near-interface H-decorated P_C defect in the polar-face SiO$_2$/4H-SiC stack, 3.8 Å into the 4H-SiC from interface 1, the Si face, (0001), of 4H-SiC against SiO2 | HISS (remark: one site in one model; a metastable level in HSE06; the passivant doesn't stay bonded at the defect; the same calculation in HSE06 missed its lab check) | E$_t$ − E$_v$ (+2/+1), 4H-SiC 2.27 eV | E$_t$ − E$_v$ (+1/0), 4H-SiC 1.10 eV